r2SCAN+rVV10 gives BeH3BO4 in P1 a D_calc of 2.35 g/cm3, a decomposition energy (negative if stable) of 51 meV/atom and a cohesive energy (E_coh) of 5.08 eV per atom. r²SCAN predicts that beryllium tungstate (BeWO4) in No. 88 (without spin polarization) has a D_calc of 8.43 g/cm3 and a cohesive energy (E_coh) of 6.23 eV per atom.